Relaxed structures from a DFT study of the reaction Ga-O-H* + TiCl4 → Ga-O-TiCl3* + HCl (next cycle's ligand exchange; following O-H* + GaMe3 → O-GaMe2* + CH4 and then O-GaMe2* + H2O → O-GaMe(OH)* + CH4 and then O-GaMe(OH)* + H2O → O-Ga(OH)2* + CH4; the grafted Ga is bonded to one O and one OH of the surface) on α-cristobalite SiO2(101) with 4.9 single silanols per nm²

They can include metastable forms, forms that only their symmetry keeps from distorting, and reference structures, such as a clean host or a free molecule. Many lattices were held, and may come from another functional. Learned potentials proposed many of the starting structures, and made any amorphous part.

A slab (4 Cl, 1 Ga, 17 H, 66 O, 32 Si and 1 Ti atoms), relaxed in r2SCAN+rVV10 with the first 40 atoms held:
121
Lattice="12.8567 0 0 -2.0524 12.6918 0 0 0 25" pbc="T T F"
H 7.08 2.814 6
H 3.353 5.987 6
H -0.375 9.16 6
H 8.755 12.333 6
H 1.73 0.184 6.474
H 10.859 3.357 6.474
H 7.132 6.53 6.474
H 3.405 9.703 6.474
O 5.86 1.102 7.332
O 2.133 4.275 7.332
O 11.262 7.448 7.332
O 7.535 10.621 7.332
Si 6.589 2.542 7.355
Si 2.862 5.715 7.355
Si -0.866 8.888 7.355
Si 8.264 12.061 7.355
Si 2.254 0.294 7.843
O 9.266 0.518 7.774
Si 11.383 3.467 7.843
O 5.539 3.691 7.774
Si 7.656 6.64 7.843
O 1.812 6.864 7.774
Si 3.929 9.813 7.843
O 10.942 10.037 7.774
O 0 2.816 7.898
O 9.129 5.989 7.898
O 5.402 9.162 7.898
O 1.675 12.335 7.898
Si 5.232 0.017 8.345
O 2.383 1.84 8.29
Si 1.505 3.19 8.345
O 11.512 5.013 8.29
Si 10.634 6.363 8.345
O 7.785 8.186 8.29
Si 6.907 9.536 8.345
O 4.058 11.358 8.29
O 7.806 2.577 8.414
O 4.078 5.75 8.414
O 0.351 8.923 8.414
O 9.48 12.096 8.414
Si 1.645 8.064 8.846
Si 9.108 1.72 8.855
O 10.409 2.675 8.868
Si 5.377 4.894 8.858
O 6.681 5.848 8.866
O 2.954 9.015 8.868
Si 10.783 11.238 8.851
O -0.773 12.196 8.864
O 5.241 0.657 9.832
O 1.533 3.842 9.816
O 10.641 7.006 9.825
O 6.963 10.154 9.835
O 1.394 7.468 10.324
O 10.602 10.651 10.341
O 8.932 1.142 10.36
O 5.181 4.351 10.368
O 0.088 2.163 11.22
O 5.504 8.475 11.24
O 1.768 11.658 11.238
Si 4.565 0.4 11.274
Si 0.867 3.584 11.258
O 9.23 5.33 11.264
Si 9.999 6.758 11.282
Si 6.319 9.871 11.279
O -0.161 4.781 11.597
O 8.976 7.956 11.64
O 5.282 11.082 11.596
O 3.573 1.599 11.673
Si 1.923 7.649 11.838
Si 9.435 1.353 11.889
Si 5.661 4.53 11.908
Si -1.749 10.867 11.866
O 3.393 6.993 11.969
O 10.903 0.748 12.144
O 7.139 3.919 12.109
O -0.288 10.221 12.095
O 2.088 9.208 12.225
O -1.613 12.436 12.219
O 9.505 2.91 12.288
Si 4.896 7.45 12.338
O 5.765 0.389 12.386
Si 12.462 1.117 12.369
O 2.029 3.608 12.376
Si 8.679 4.297 12.392
O 5.761 6.086 12.355
O 11.178 6.783 12.386
O 7.442 9.895 12.435
Si 1.259 10.596 12.371
Si 5.06 12.258 12.658
O 8.38 0.529 12.829
Si 3.334 2.752 12.805
Si -0.378 5.899 12.753
O 0.91 6.88 12.837
Si 8.812 9.086 12.801
O 10.041 10.129 12.823
O 4.63 3.723 12.852
O 4.989 8.274 13.743
O -0.148 1.788 13.829
O 1.528 11.22 13.818
O 8.836 4.967 13.862
O 4.681 11.472 14.112
H 0.761 1.75 14.168
O 2.945 2.126 14.236
H 9.735 5.066 14.204
O -0.732 5.19 14.171
H 5.075 10.584 14.22
O 8.735 8.437 14.275
H -0.333 4.334 14.365
H 8.235 7.624 14.394
H 4.699 7.833 14.561
H 3.603 1.613 14.762
Ga 2.858 11.618 14.95
O 4.725 0.606 15.515
H 2.541 9.305 15.55
O 3.014 10.048 15.956
H 5.236 0.802 16.308
Cl 3.65 7.381 16.505
Cl 6.453 9.184 16.663
Ti 4.381 9.433 17.32
Cl 4.526 11.699 17.608
Cl 4.105 8.923 19.421

A slab (4 Cl, 1 Ga, 17 H, 66 O, 32 Si and 1 Ti atoms), relaxed in r2SCAN+rVV10 with the first 40 atoms held:
121
Lattice="12.8567 0 0 -2.0524 12.6918 0 0 0 25" pbc="T T F"
H 7.08 2.814 6
H 3.353 5.987 6
H -0.375 9.16 6
H 8.755 12.333 6
H 1.73 0.184 6.474
H 10.859 3.357 6.474
H 7.132 6.53 6.474
H 3.405 9.703 6.474
O 5.86 1.102 7.332
O 2.133 4.275 7.332
O 11.262 7.448 7.332
O 7.535 10.621 7.332
Si 6.589 2.542 7.355
Si 2.862 5.715 7.355
Si -0.866 8.888 7.355
Si 8.264 12.061 7.355
Si 2.254 0.294 7.843
O 9.266 0.518 7.774
Si 11.383 3.467 7.843
O 5.539 3.691 7.774
Si 7.656 6.64 7.843
O 1.812 6.864 7.774
Si 3.929 9.813 7.843
O 10.942 10.037 7.774
O 0 2.816 7.898
O 9.129 5.989 7.898
O 5.402 9.162 7.898
O 1.675 12.335 7.898
Si 5.232 0.017 8.345
O 2.383 1.84 8.29
Si 1.505 3.19 8.345
O 11.512 5.013 8.29
Si 10.634 6.363 8.345
O 7.785 8.186 8.29
Si 6.907 9.536 8.345
O 4.058 11.358 8.29
O 7.806 2.577 8.414
O 4.078 5.75 8.414
O 0.351 8.923 8.414
O 9.48 12.096 8.414
Si 1.645 8.063 8.846
Si 9.109 1.721 8.852
O 10.409 2.677 8.867
Si 5.376 4.893 8.856
O 6.68 5.848 8.866
O 2.953 9.016 8.868
Si 10.784 11.237 8.854
O -0.773 12.197 8.864
O 5.229 0.65 9.835
O 1.534 3.856 9.808
O 10.641 7.011 9.823
O 6.942 10.155 9.838
O 1.4 7.458 10.319
O 8.939 1.143 10.357
O 5.183 4.324 10.356
O 10.623 10.656 10.351
O 0.111 2.16 11.206
Si 0.865 3.594 11.245
Si 4.562 0.413 11.284
O 9.204 5.353 11.254
Si 9.991 6.771 11.278
O 5.499 8.494 11.273
Si 6.31 9.89 11.294
O 1.773 11.669 11.296
O -0.186 4.773 11.579
O 8.98 7.98 11.635
O 5.287 11.114 11.621
O 3.568 1.615 11.672
Si 1.926 7.634 11.837
Si 9.456 1.376 11.878
Si 5.669 4.521 11.891
Si -1.735 10.874 11.881
O 3.396 6.977 11.971
O 10.919 0.763 12.137
O 7.142 3.898 12.101
O -0.279 10.23 12.139
O 2.092 9.195 12.21
O -1.602 12.445 12.232
O 9.532 2.936 12.26
O 5.785 6.083 12.297
Si 4.899 7.434 12.345
O 5.769 0.423 12.387
Si 12.478 1.129 12.364
O 2.029 3.64 12.36
Si 8.677 4.305 12.378
O 11.166 6.779 12.387
O 7.449 9.923 12.435
Si 1.277 10.579 12.407
Si -0.391 5.889 12.74
Si 5.073 12.307 12.666
O 8.399 0.57 12.829
Si 3.327 2.778 12.796
O 4.631 3.737 12.849
O 0.9 6.862 12.817
Si 8.811 9.103 12.8
O 10.045 10.141 12.832
O -0.137 1.82 13.817
O 5.002 8.178 13.785
O 8.831 4.965 13.854
O 1.564 11.154 13.877
H 0.774 1.794 14.155
O 2.918 2.161 14.226
H 9.732 5.071 14.191
O -0.735 5.168 14.156
O 4.691 11.615 14.155
H -0.373 4.287 14.313
O 8.718 8.445 14.271
H 8.22 7.628 14.368
H 4.434 7.839 14.494
H 5.288 10.943 14.543
H 3.58 1.663 14.766
Ga 2.859 11.696 14.961
O 4.692 0.697 15.508
Cl 2.544 7.488 15.766
H 2.639 8.758 16.026
H 5.214 0.945 16.279
O 3.269 10.505 16.325
Cl 6.38 10.01 16.371
Ti 4.548 10.517 17.508
Cl 4.706 12.591 18.235
Cl 4.126 9.073 19.09

A slab (4 Cl, 1 Ga, 17 H, 66 O, 32 Si and 1 Ti atoms), relaxed in r2SCAN+rVV10 with the first 40 atoms held:
121
Lattice="12.8567 0 0 -2.0524 12.6918 0 0 0 25" pbc="T T F"
H 7.08 2.814 6
H 3.353 5.987 6
H -0.375 9.16 6
H 8.755 12.333 6
H 1.73 0.184 6.474
H 10.859 3.357 6.474
H 7.132 6.53 6.474
H 3.405 9.703 6.474
O 5.86 1.102 7.332
O 2.133 4.275 7.332
O 11.262 7.448 7.332
O 7.535 10.621 7.332
Si 6.589 2.542 7.355
Si 2.862 5.715 7.355
Si -0.866 8.888 7.355
Si 8.264 12.061 7.355
Si 2.254 0.294 7.843
O 9.266 0.518 7.774
Si 11.383 3.467 7.843
O 5.539 3.691 7.774
Si 7.656 6.64 7.843
O 1.812 6.864 7.774
Si 3.929 9.813 7.843
O 10.942 10.037 7.774
O 0 2.816 7.898
O 9.129 5.989 7.898
O 5.402 9.162 7.898
O 1.675 12.335 7.898
Si 5.232 0.017 8.345
O 2.383 1.84 8.29
Si 1.505 3.19 8.345
O 11.512 5.013 8.29
Si 10.634 6.363 8.345
O 7.785 8.186 8.29
Si 6.907 9.536 8.345
O 4.058 11.358 8.29
O 7.806 2.577 8.414
O 4.078 5.75 8.414
O 0.351 8.923 8.414
O 9.48 12.096 8.414
Si 1.653 8.065 8.849
Si 9.108 1.721 8.852
O 10.409 2.677 8.866
Si 5.378 4.892 8.856
O 6.679 5.851 8.865
O 2.955 9.023 8.866
Si 10.778 11.236 8.853
O -0.775 12.191 8.866
O 5.237 0.683 9.817
O 1.522 3.82 9.832
O 10.663 7.014 9.818
O 6.91 10.177 9.825
O 1.481 7.46 10.336
O 10.554 10.644 10.339
O 8.936 1.147 10.356
O 5.192 4.327 10.359
Si 4.534 0.435 11.247
O 9.182 5.357 11.212
O 1.717 11.704 11.186
O 0.087 2.168 11.279
Si 0.869 3.587 11.29
Si 9.976 6.768 11.252
O 5.484 8.535 11.312
Si 6.272 9.949 11.281
O 3.542 1.64 11.632
O -0.145 4.804 11.619
O 8.957 7.981 11.572
O 5.252 11.162 11.616
Si 9.435 1.386 11.881
Si 5.671 4.523 11.897
Si 1.938 7.706 11.87
Si 11.07 10.838 11.865
O -0.316 10.205 12.041
O 7.148 3.919 12.129
O 10.885 0.752 12.159
O 9.539 2.95 12.248
O 3.408 7.094 12.157
O 2.082 9.279 12.189
O -1.658 12.403 12.23
O 5.785 6.093 12.281
Si 1.215 10.642 12.321
O 5.718 0.442 12.366
Si 12.447 1.1 12.403
O 2.026 3.617 12.42
Si 8.69 4.32 12.366
O 11.125 6.775 12.387
Si 4.947 7.46 12.404
O 7.447 9.998 12.385
Si -0.392 5.942 12.749
Si 8.745 9.089 12.739
Si 5.027 12.346 12.681
O 8.352 0.617 12.826
Si 3.343 2.754 12.809
O 4.633 3.734 12.846
O 0.864 6.96 12.814
O 10.037 10.054 12.84
O 8.914 5.014 13.821
O 1.448 11.293 13.76
O -0.168 1.72 13.881
O 5.224 8.146 13.891
H 6.18 8.285 14.059
O 8.319 8.357 14.126
H 0.739 1.683 14.221
O 3.001 2.084 14.234
H 9.81 4.959 14.186
O -0.742 5.276 14.189
O 4.654 11.678 14.159
H 8.653 7.476 14.33
H -0.158 4.596 14.541
H 3.61 1.513 14.747
H 5.3 11.121 14.709
Ga 2.836 11.44 14.888
H 2.334 9.19 15.326
Cl 2.896 6.812 15.452
O 3.138 9.704 15.497
O 4.56 0.273 15.772
Ti 4.522 8.227 16.14
Cl 6.039 10.056 16.086
H 5.224 0.551 16.41
Cl 6.14 6.723 16.396
Cl 3.96 8.444 18.245

A slab (4 Cl, 1 Ga, 17 H, 66 O, 32 Si and 1 Ti atoms), relaxed in r2SCAN+rVV10 with the first 40 atoms held:
121
Lattice="12.8567 0 0 -2.0524 12.6918 0 0 0 25" pbc="T T F"
H 7.08 2.814 6
H 3.353 5.987 6
H -0.375 9.16 6
H 8.755 12.333 6
H 1.73 0.184 6.474
H 10.859 3.357 6.474
H 7.132 6.53 6.474
H 3.405 9.703 6.474
O 5.86 1.102 7.332
O 2.133 4.275 7.332
O 11.262 7.448 7.332
O 7.535 10.621 7.332
Si 6.589 2.542 7.355
Si 2.862 5.715 7.355
Si -0.866 8.888 7.355
Si 8.264 12.061 7.355
Si 2.254 0.294 7.843
O 9.266 0.518 7.774
Si 11.383 3.467 7.843
O 5.539 3.691 7.774
Si 7.656 6.64 7.843
O 1.812 6.864 7.774
Si 3.929 9.813 7.843
O 10.942 10.037 7.774
O 0 2.816 7.898
O 9.129 5.989 7.898
O 5.402 9.162 7.898
O 1.675 12.335 7.898
Si 5.232 0.017 8.345
O 2.383 1.84 8.29
Si 1.505 3.19 8.345
O 11.512 5.013 8.29
Si 10.634 6.363 8.345
O 7.785 8.186 8.29
Si 6.907 9.536 8.345
O 4.058 11.358 8.29
O 7.806 2.577 8.414
O 4.078 5.75 8.414
O 0.351 8.923 8.414
O 9.48 12.096 8.414
Si 1.643 8.063 8.845
Si 9.109 1.722 8.851
O 10.41 2.677 8.866
Si 5.378 4.894 8.857
O 6.68 5.851 8.866
O 2.955 9.012 8.87
Si 10.783 11.237 8.855
O -0.773 12.195 8.865
O 5.237 0.672 9.821
O 1.55 3.839 9.818
O 10.67 7.019 9.815
O 6.913 10.127 9.853
O 1.374 7.457 10.314
O 10.603 10.658 10.35
O 8.945 1.155 10.359
O 5.197 4.34 10.367
O 0.142 2.129 11.214
O 9.212 5.35 11.206
O 1.815 11.631 11.221
Si 4.573 0.392 11.263
Si 0.898 3.562 11.262
Si 10.009 6.762 11.258
Si 6.314 9.904 11.333
O 5.469 8.524 11.382
O -0.152 4.742 11.6
O 8.994 7.963 11.611
O 3.548 1.565 11.666
O 5.319 11.144 11.666
Si 1.92 7.619 11.823
Si 9.472 1.396 11.875
Si 5.676 4.509 11.907
O 3.388 6.953 11.917
Si -1.73 10.847 11.875
O 10.927 0.765 12.132
O 7.166 3.923 12.12
O -0.259 10.213 12.07
O 2.108 9.175 12.21
O 9.566 2.958 12.254
O -1.607 12.411 12.256
O 5.778 0.443 12.36
Si 12.49 1.106 12.371
O 2.055 3.594 12.388
Si 8.707 4.324 12.359
O 5.761 6.065 12.362
O 11.175 6.751 12.377
Si 4.864 7.407 12.384
O 7.49 9.932 12.436
Si 1.293 10.572 12.352
Si -0.378 5.869 12.745
Si 5.084 12.355 12.692
O 8.409 0.625 12.837
Si 3.351 2.715 12.807
O 4.657 3.677 12.842
O 0.908 6.851 12.826
Si 8.822 9.067 12.793
O 10.079 10.083 12.836
O -0.131 1.803 13.823
O 8.916 5.029 13.814
O 1.575 11.204 13.789
O 4.833 8.08 13.876
H 0.771 1.747 14.177
O 2.974 2.092 14.243
H 9.819 5.005 14.166
O -0.744 5.154 14.16
O 8.636 8.351 14.228
O 4.713 11.732 14.193
H -0.371 4.279 14.326
H 8.666 7.387 14.258
H 5.013 7.512 14.637
H 5.389 11.245 14.723
H 3.579 1.525 14.774
H 3.637 9.239 15.029
Ga 2.872 11.49 14.982
O 4.557 0.391 15.705
O 3.449 9.888 15.736
Cl 6.43 10.298 16.262
H 4.92 0.539 16.584
Cl 4.238 7.393 16.989
Ti 4.656 9.553 17.412
Cl 3.359 11.17 18.265
Cl 5.728 9.175 19.298

A slab (4 Cl, 1 Ga, 17 H, 66 O, 32 Si and 1 Ti atoms), relaxed in r2SCAN+rVV10 with the first 40 atoms held:
121
Lattice="12.8567 0 0 -2.0524 12.6918 0 0 0 25" pbc="T T F"
H 7.08 2.814 6
H 3.353 5.987 6
H -0.375 9.16 6
H 8.755 12.333 6
H 1.73 0.184 6.474
H 10.859 3.357 6.474
H 7.132 6.53 6.474
H 3.405 9.703 6.474
O 5.86 1.102 7.332
O 2.133 4.275 7.332
O 11.262 7.448 7.332
O 7.535 10.621 7.332
Si 6.589 2.542 7.355
Si 2.862 5.715 7.355
Si -0.866 8.888 7.355
Si 8.264 12.061 7.355
Si 2.254 0.294 7.843
O 9.266 0.518 7.774
Si 11.383 3.467 7.843
O 5.539 3.691 7.774
Si 7.656 6.64 7.843
O 1.812 6.864 7.774
Si 3.929 9.813 7.843
O 10.942 10.037 7.774
O 0 2.816 7.898
O 9.129 5.989 7.898
O 5.402 9.162 7.898
O 1.675 12.335 7.898
Si 5.232 0.017 8.345
O 2.383 1.84 8.29
Si 1.505 3.19 8.345
O 11.512 5.013 8.29
Si 10.634 6.363 8.345
O 7.785 8.186 8.29
Si 6.907 9.536 8.345
O 4.058 11.358 8.29
O 7.806 2.577 8.414
O 4.078 5.75 8.414
O 0.351 8.923 8.414
O 9.48 12.096 8.414
Si 1.644 8.062 8.847
Si 9.109 1.721 8.852
O 10.409 2.677 8.867
Si 5.377 4.893 8.857
O 6.681 5.848 8.866
O 2.953 9.015 8.869
Si 10.784 11.238 8.853
O -0.773 12.197 8.864
O 5.237 0.658 9.832
O 1.535 3.854 9.808
O 10.66 7.01 9.82
O 6.932 10.146 9.844
O 1.388 7.459 10.32
O 10.613 10.659 10.348
O 8.94 1.149 10.36
O 5.183 4.329 10.359
O 0.116 2.155 11.208
Si 0.873 3.588 11.248
O 9.217 5.342 11.236
O 1.787 11.648 11.25
Si 4.568 0.397 11.276
Si 10.004 6.761 11.269
O 5.487 8.486 11.283
Si 6.313 9.875 11.307
O -0.172 4.77 11.588
O 8.988 7.967 11.612
O 3.562 1.586 11.676
O 5.298 11.098 11.659
Si 1.924 7.629 11.834
Si 9.457 1.377 11.881
Si 5.667 4.511 11.896
Si -1.737 10.869 11.876
O 3.391 6.964 11.955
O 10.92 0.764 12.139
O 7.149 3.904 12.099
O -0.275 10.227 12.108
O 2.091 9.188 12.219
O -1.606 12.437 12.238
O 9.536 2.936 12.272
O 5.77 6.068 12.328
O 5.768 0.405 12.386
Si 12.48 1.125 12.367
O 2.043 3.629 12.356
Si 8.684 4.308 12.37
O 11.172 6.771 12.385
Si 4.888 7.423 12.352
O 7.461 9.896 12.441
Si 1.279 10.581 12.378
Si -0.384 5.885 12.747
Si 5.076 12.305 12.686
O 8.399 0.575 12.832
Si 3.33 2.753 12.796
O 4.642 3.703 12.846
O 0.906 6.863 12.834
Si 8.826 9.076 12.791
O 10.053 10.124 12.827
O -0.132 1.82 13.818
O 8.848 4.995 13.836
O 4.966 8.191 13.777
O 1.566 11.192 13.83
H 0.78 1.792 14.155
O 2.909 2.146 14.226
H 9.747 5.045 14.189
O -0.737 5.162 14.16
O 8.749 8.38 14.245
O 4.699 11.649 14.194
H -0.378 4.28 14.315
H 8.42 7.476 14.297
H 4.749 7.738 14.606
H 5.322 11.019 14.612
H 3.547 1.621 14.771
Ga 2.854 11.672 14.969
O 4.602 0.634 15.561
H 2.708 9.368 15.666
O 3.104 10.164 16.053
Cl 6.503 9.764 16.204
H 5.118 0.865 16.341
Cl 3.927 7.577 16.764
Ti 4.616 9.707 17.331
Cl 4.463 11.948 17.727
Cl 4.963 9.178 19.425

A slab (4 Cl, 1 Ga, 17 H, 66 O, 32 Si and 1 Ti atoms), relaxed in r2SCAN+rVV10 with the first 40 atoms held:
121
Lattice="12.8567 0 0 -2.0524 12.6918 0 0 0 25" pbc="T T F"
H 7.08 2.814 6
H 3.353 5.987 6
H -0.375 9.16 6
H 8.755 12.333 6
H 1.73 0.184 6.474
H 10.859 3.357 6.474
H 7.132 6.53 6.474
H 3.405 9.703 6.474
O 5.86 1.102 7.332
O 2.133 4.275 7.332
O 11.262 7.448 7.332
O 7.535 10.621 7.332
Si 6.589 2.542 7.355
Si 2.862 5.715 7.355
Si -0.866 8.888 7.355
Si 8.264 12.061 7.355
Si 2.254 0.294 7.843
O 9.266 0.518 7.774
Si 11.383 3.467 7.843
O 5.539 3.691 7.774
Si 7.656 6.64 7.843
O 1.812 6.864 7.774
Si 3.929 9.813 7.843
O 10.942 10.037 7.774
O 0 2.816 7.898
O 9.129 5.989 7.898
O 5.402 9.162 7.898
O 1.675 12.335 7.898
Si 5.232 0.017 8.345
O 2.383 1.84 8.29
Si 1.505 3.19 8.345
O 11.512 5.013 8.29
Si 10.634 6.363 8.345
O 7.785 8.186 8.29
Si 6.907 9.536 8.345
O 4.058 11.358 8.29
O 7.806 2.577 8.414
O 4.078 5.75 8.414
O 0.351 8.923 8.414
O 9.48 12.096 8.414
Si 1.648 8.064 8.847
Si 9.109 1.721 8.851
O 10.408 2.677 8.867
Si 5.376 4.891 8.853
O 6.679 5.848 8.867
O 2.955 9.018 8.869
Si 10.783 11.237 8.852
O -0.773 12.197 8.865
O 5.241 0.681 9.818
O 1.54 3.849 9.813
O 10.637 7.007 9.826
O 6.923 10.156 9.839
O 5.175 4.302 10.343
O 1.422 7.469 10.33
O 10.614 10.649 10.344
O 8.95 1.134 10.355
O 0.11 2.179 11.229
O 1.807 11.657 11.219
Si 4.571 0.414 11.257
Si 0.886 3.601 11.262
O 9.219 5.378 11.305
Si 10.009 6.792 11.297
O 5.523 8.507 11.335
Si 6.32 9.911 11.311
O -0.136 4.801 11.604
O 5.289 11.126 11.647
O 3.554 1.589 11.665
O 9.009 8.008 11.656
Si 1.962 7.651 11.842
Si 9.48 1.379 11.869
Si 5.689 4.482 11.87
Si -1.71 10.871 11.861
O 3.427 6.987 11.99
O 10.934 0.748 12.137
O 7.165 3.856 12.051
O -0.245 10.228 12.079
O 9.572 2.941 12.231
O 2.132 9.213 12.22
O -1.574 12.444 12.198
O 5.808 6.043 12.27
O 5.775 0.436 12.359
Si 12.493 1.118 12.367
O 2.056 3.625 12.375
Si 8.685 4.289 12.384
O 11.204 6.808 12.385
Si 4.943 7.402 12.367
O 7.486 9.975 12.421
Si 1.302 10.599 12.355
Si 5.083 12.341 12.669
O 8.413 0.597 12.834
Si 3.349 2.748 12.798
O 4.664 3.694 12.839
Si -0.356 5.922 12.756
O 0.937 6.899 12.841
Si 8.831 9.142 12.811
O 10.101 10.137 12.842
O -0.121 1.77 13.836
O 5.088 8.075 13.841
O 1.573 11.236 13.8
O 8.766 4.875 13.89
H 0.79 1.743 14.169
O 2.958 2.131 14.234
H 9.635 5.107 14.241
O -0.702 5.221 14.179
O 4.698 11.702 14.18
O 8.702 8.519 14.292
H -0.312 4.361 14.37
H 7.87 8.104 14.542
H 4.725 7.59 14.597
H 3.59 1.614 14.785
H 5.354 11.602 14.898
Ga 2.871 11.646 14.955
H 2.485 9.361 15.599
O 4.585 0.55 15.685
O 3.055 10.062 15.952
H 5.209 0.819 16.367
Cl 3.466 7.34 16.538
Cl 6.476 8.553 17.032
Cl 5.136 11.535 17.125
Ti 4.419 9.307 17.231
Cl 3.816 9.284 19.313

A slab (3 Cl, 1 Ga, 16 H, 66 O, 32 Si and 1 Ti atoms), relaxed in r2SCAN+rVV10 with the first 40 atoms held:
119
Lattice="12.8567 0 0 -2.0524 12.6918 0 0 0 25" pbc="T T F"
H 7.08 2.814 6
H 3.353 5.987 6
H -0.375 9.16 6
H 8.755 12.333 6
H 1.73 0.184 6.474
H 10.859 3.357 6.474
H 7.132 6.53 6.474
H 3.405 9.703 6.474
O 5.86 1.102 7.332
O 2.133 4.275 7.332
O 11.262 7.448 7.332
O 7.535 10.621 7.332
Si 6.589 2.542 7.355
Si 2.862 5.715 7.355
Si -0.866 8.888 7.355
Si 8.264 12.061 7.355
Si 2.254 0.294 7.843
O 9.266 0.518 7.774
Si 11.383 3.467 7.843
O 5.539 3.691 7.774
Si 7.656 6.64 7.843
O 1.812 6.864 7.774
Si 3.929 9.813 7.843
O 10.942 10.037 7.774
O 0 2.816 7.898
O 9.129 5.989 7.898
O 5.402 9.162 7.898
O 1.675 12.335 7.898
Si 5.232 0.017 8.345
O 2.383 1.84 8.29
Si 1.505 3.19 8.345
O 11.512 5.013 8.29
Si 10.634 6.363 8.345
O 7.785 8.186 8.29
Si 6.907 9.536 8.345
O 4.058 11.358 8.29
O 7.806 2.577 8.414
O 4.078 5.75 8.414
O 0.351 8.923 8.414
O 9.48 12.096 8.414
Si 1.645 8.065 8.848
Si 9.106 1.718 8.858
O 10.408 2.673 8.868
Si 5.378 4.896 8.859
O 6.683 5.848 8.865
O 2.956 9.014 8.868
Si 10.78 11.237 8.851
O -0.774 12.193 8.865
O 5.244 0.663 9.829
O 1.532 3.825 9.825
O 10.65 7.003 9.825
O 6.982 10.159 9.83
O 1.394 7.479 10.329
O 10.574 10.65 10.338
O 8.92 1.145 10.365
O 5.185 4.373 10.378
O 0.08 2.141 11.226
O 9.253 5.296 11.247
O 5.538 8.452 11.214
O 1.757 11.637 11.18
Si 4.56 0.376 11.262
Si 0.866 3.559 11.267
Si 10.007 6.735 11.276
Si 6.337 9.857 11.268
O -0.158 4.759 11.608
O 8.968 7.918 11.637
O 5.281 11.053 11.574
O 3.573 1.576 11.675
Si 1.918 7.659 11.847
Si 9.409 1.333 11.902
Si 5.652 4.547 11.923
Si 11.085 10.846 11.863
O 3.396 7.021 11.973
O 10.881 0.735 12.15
O 7.135 3.95 12.129
O -0.306 10.206 12.055
O 2.07 9.217 12.245
O -1.642 12.412 12.235
O 9.472 2.885 12.327
Si 4.899 7.473 12.336
Si 1.232 10.604 12.337
O 5.755 0.346 12.377
Si 12.441 1.098 12.374
O 2.024 3.569 12.392
Si 8.684 4.295 12.395
O 5.74 6.096 12.401
O 11.18 6.768 12.387
O 7.453 9.884 12.429
Si 5.043 12.207 12.656
O 8.358 0.489 12.834
Si 3.342 2.727 12.809
O 4.626 3.713 12.847
Si -0.375 5.886 12.755
O 0.916 6.86 12.832
Si 8.804 9.045 12.8
O 10.037 10.086 12.824
O 4.985 8.358 13.713
O 1.478 11.312 13.748
O -0.172 1.772 13.835
O 8.88 5.003 13.848
H 4.946 10.432 14.091
O 4.652 11.369 14.08
H 0.731 1.715 14.183
H 9.785 5.031 14.191
O -0.74 5.178 14.174
O 2.988 2.101 14.251
H 8.481 7.427 14.302
O 8.673 8.37 14.259
H -0.314 4.338 14.381
H 4.59 7.949 14.503
H 3.654 1.582 14.755
Ga 2.817 11.535 14.903
O 4.809 0.526 15.519
Cl 0.106 8.71 15.702
Cl 3.203 6.87 15.881
O 2.98 10.086 16.008
H 5.363 0.74 16.273
Ti 2.113 8.694 16.569
Cl 2.001 8.735 18.758

A slab (3 Cl, 1 Ga, 16 H, 66 O, 32 Si and 1 Ti atoms), relaxed in r2SCAN+rVV10 with the first 40 atoms held:
119
Lattice="12.8567 0 0 -2.0524 12.6918 0 0 0 25" pbc="T T F"
H 7.08 2.814 6
H 3.353 5.987 6
H -0.375 9.16 6
H 8.755 12.333 6
H 1.73 0.184 6.474
H 10.859 3.357 6.474
H 7.132 6.53 6.474
H 3.405 9.703 6.474
O 5.86 1.102 7.332
O 2.133 4.275 7.332
O 11.262 7.448 7.332
O 7.535 10.621 7.332
Si 6.589 2.542 7.355
Si 2.862 5.715 7.355
Si -0.866 8.888 7.355
Si 8.264 12.061 7.355
Si 2.254 0.294 7.843
O 9.266 0.518 7.774
Si 11.383 3.467 7.843
O 5.539 3.691 7.774
Si 7.656 6.64 7.843
O 1.812 6.864 7.774
Si 3.929 9.813 7.843
O 10.942 10.037 7.774
O 0 2.816 7.898
O 9.129 5.989 7.898
O 5.402 9.162 7.898
O 1.675 12.335 7.898
Si 5.232 0.017 8.345
O 2.383 1.84 8.29
Si 1.505 3.19 8.345
O 11.512 5.013 8.29
Si 10.634 6.363 8.345
O 7.785 8.186 8.29
Si 6.907 9.536 8.345
O 4.058 11.358 8.29
O 7.806 2.577 8.414
O 4.078 5.75 8.414
O 0.351 8.923 8.414
O 9.48 12.096 8.414
Si 1.645 8.065 8.846
Si 9.106 1.718 8.858
O 10.409 2.673 8.868
Si 5.378 4.896 8.86
O 6.683 5.847 8.865
O 2.956 9.014 8.868
Si 10.779 11.237 8.85
O -0.774 12.193 8.865
O 5.247 0.664 9.828
O 1.527 3.82 9.829
O 10.651 7 9.826
O 6.985 10.159 9.829
O 1.394 7.481 10.327
O 10.57 10.646 10.335
O 8.919 1.145 10.366
O 5.187 4.372 10.378
O 0.078 2.136 11.234
O 9.257 5.288 11.244
O 5.546 8.447 11.213
O 1.757 11.634 11.166
Si 4.559 0.372 11.259
Si 0.866 3.553 11.274
Si 10.008 6.728 11.276
Si 6.341 9.855 11.267
O -0.157 4.752 11.625
O 8.966 7.909 11.637
O 5.281 11.046 11.572
O 3.573 1.57 11.675
Si 1.921 7.661 11.843
Si 9.407 1.327 11.904
Si 5.654 4.544 11.924
Si 11.084 10.838 11.86
O 3.399 7.021 11.965
O -0.304 10.2 12.043
O 10.879 0.727 12.149
O 7.137 3.948 12.132
O 2.075 9.219 12.245
O -1.644 12.403 12.234
O 9.471 2.877 12.333
Si 4.901 7.471 12.332
Si 1.232 10.605 12.326
O 5.752 0.337 12.376
Si 12.439 1.088 12.377
O 2.025 3.56 12.399
Si 8.687 4.29 12.395
O 5.739 6.093 12.403
O 11.179 6.762 12.389
O 7.457 9.884 12.428
Si 5.04 12.198 12.656
O 8.355 0.481 12.834
Si 3.345 2.719 12.812
O 4.628 3.707 12.846
Si -0.37 5.89 12.762
O 0.919 6.866 12.826
Si 8.803 9.037 12.799
O 10.041 10.073 12.822
O 4.98 8.358 13.71
O 1.474 11.324 13.732
O -0.178 1.751 13.843
O 8.888 5.003 13.847
H 4.939 10.415 14.08
O 4.648 11.354 14.076
H 0.726 1.694 14.19
H 9.793 5.018 14.192
O -0.725 5.206 14.195
O 2.998 2.092 14.255
H 8.522 7.406 14.295
O 8.659 8.36 14.256
H -0.27 4.39 14.43
H 4.573 7.949 14.492
H 3.663 1.569 14.756
Ga 2.812 11.517 14.895
O 4.812 0.502 15.526
Cl 0.036 8.77 15.594
Cl 3.087 6.826 15.777
O 2.945 10.046 15.977
H 5.354 0.703 16.293
Ti 2.031 8.664 16.487
Cl 1.886 8.65 18.675
